Simulation summary

Compound & Symmetry & Theory & Volume [Å³ per atom] \\
\hline
CdVAlO4 & Imma & hybrid DFT (HSE06) & 11.0 \\
Ca2MgNSb & P4/mmm & DFT (r2SCAN) & 20.8 \\
K2TlPBr6 & R-3 & AM05 & 36.2 \\
ZrRuPtZn & Pmmm & rev-vdW-DF2 & 15.8 \\